ordered Hg0.2Zn0.8S [I-4], ε_biax = +1.6% in the (001) plane by r²SCAN → energy relative to the unstrained cell 2.638 meV/atom, mean in-plane stress, positive in tension 1.259 GPa
β-CoGa, +2% strain along the [001] axis, no transverse cell relaxation by r²SCAN → energy relative to the unstrained cell 3.543 meV/atom, uniaxial stress, positive in tension 4.557 GPa
TiAg3 [P63/mmc], ε_biax = +2% in the (0001) plane by r²SCAN (remark: doubtful) → energy relative to the unstrained cell 8.113 meV/atom, mean in-plane stress, positive in tension 3.345 GPa
wurtzite ZnO [P63mc], -1% biaxial strain in the (10-10) plane by LDA → energy relative to the unstrained cell 1.357 meV/atom, mean in-plane stress, positive in tension -1.870 GPa
TiWCu [P4/nmm], ε_biax = +2.4% in the (110) plane by EAM (force field) → energy relative to the unstrained cell 13.90 meV/atom, mean in-plane stress, positive in tension 5.670 GPa
21R-SiC, +3.6% uniaxial strain parallel to [1-100] by r²SCAN → energy relative to the unstrained cell 19.89 meV/atom, uniaxial stress, positive in tension 16.92 GPa
ordered TiTaSi0.25Ge0.75 [Amm2], ε_biax = +1.2% in the (100) plane by MACE-MPA-0 (machine-learned potential) → energy relative to the unstrained cell 5.375 meV/atom, mean in-plane stress, positive in tension 4.089 GPa
Ca3PBr3 [Pm-3m], -1.5% uniaxial strain along [001] by PET-OMat-S (machine-learned potential) → energy relative to the unstrained cell 1.775 meV/atom, uniaxial stress, positive in tension -1.325 GPa
HfMoSi2C4 [P3m1], +2% biaxial strain in the (0001) plane by r²SCAN → energy relative to the unstrained cell 12.09 meV/atom, mean in-plane stress, positive in tension 7.522 GPa
LaCr2Si2C [P4/mmm], +0.5% uniaxial strain along [001] by SevenNet-0 (machine-learned potential) → energy relative to the unstrained cell 0.157 meV/atom, uniaxial stress, positive in tension 0.665 GPa
ordered Mg0.5Cd0.5SiAs2 [I-4], -1.2% uniaxial strain parallel to [110] by r²SCAN → energy relative to the unstrained cell 0.894 meV/atom, uniaxial stress, positive in tension -1.015 GPa
α-quartz GeO2, -0.8% uniaxial strain parallel to [1-100] by mBEEF → energy relative to the unstrained cell 1.243 meV/atom, uniaxial stress, positive in tension -1.120 GPa
ordered Sc0.75Al0.25N [Pm-3m], ε_biax = +1.5% in the (001) plane by rSCAN → energy relative to the unstrained cell 6.113 meV/atom, mean in-plane stress, positive in tension 6.184 GPa
Zn3Cd2In2S8 [F222], -2.4% biaxial strain in the (001) plane by r²SCAN → energy relative to the unstrained cell 6.045 meV/atom, mean in-plane stress, positive in tension -1.795 GPa
BaWF6 [Fm-3m], +2% uniaxial strain parallel to [001] by r²SCAN → energy relative to the unstrained cell 2.959 meV/atom, uniaxial stress, positive in tension 1.827 GPa
Co2N [Pnnm], +5.4% shear deformation between [010] and [100] by PET-OMat-S (machine-learned potential) → energy relative to the unstrained cell 13.19 meV/atom, shear stress 8.375 GPa
BaBiO2I [I4mm], +2.25% shear strain between [100] and [001] by r²SCAN → energy relative to the unstrained cell 0.533 meV/atom, shear stress 0.307 GPa
HfTaPt10 [C2/m], ε_biax = -2% in the (001) plane by r²SCAN (remark: doubtful) → energy relative to the unstrained cell 12.24 meV/atom
BiMoN3 [Cmcm], ε_biax = -3% in the (001) plane by WC → energy relative to the unstrained cell 26.58 meV/atom, mean in-plane stress, positive in tension -10.60 GPa
Ge4RuP4 [P1], +1.5% biaxial strain in the (001) plane by r²SCAN → energy relative to the unstrained cell 5.723 meV/atom, mean in-plane stress, positive in tension 3.290 GPa
LaYMo2N6 [Pm], +1.2% uniaxial strain parallel to [001] by r²SCAN → energy relative to the unstrained cell 0.772 meV/atom, uniaxial stress, positive in tension 1.268 GPa
MnPd2Pb [Fm-3m], +2.4% biaxial strain in the (001) plane by r²SCAN (remark: doubtful) → energy relative to the unstrained cell 1.820 meV/atom
Ga5Al2SbAs6 [R3m], +1% uniaxial strain parallel to [11-20] by r²SCAN → energy relative to the unstrained cell 0.831 meV/atom, uniaxial stress, positive in tension 1.119 GPa
InAl4P4Sb [R3m], -3% uniaxial strain along [11-20] by PET-OMat-S (machine-learned potential) → energy relative to the unstrained cell 6.332 meV/atom, uniaxial stress, positive in tension -2.863 GPa